Simulation summary

TlAg₅Y₆ in Cmmm, no. 65
functional: r²SCAN
r²SCAN adsorption energy of H₂O: -1.07 eV
r²SCAN adsorption energy of NH₃: -1.09 eV
r²SCAN relative adsorption energy ΔΔE_ads(H₂O − NH₃): 0.021 eV

Ti₃Sr₄O₁₀ in I4/mmm, no. 139, Pb_Ti
functional: the study of a defect (r2SCAN, against HSE06's band edges, with one trapped carrier's self-interaction removed)
E_f(defect) at E_F = (E_V + E_C)/2 for the most favorable chemical potentials: 1.21 eV

AlBiTeO₆ in P3̄1c, no. 163
functional: HSE
computed energy band gap: 3.9 eV

Ga₅Cu₃Y₂ in Ibam, no. 72
functional: r²SCAN
average formation energy E_f for a vacancy set: 1.30 eV